1. crystalline MoTi on amorphous ZrO2 with 7 O/nm² between them: r²SCAN (remark: a learned potential made the glass) vacuum work function of the electrode cleaved from the insulator 4.199 eV, rigid work of separation 3.500 J m⁻²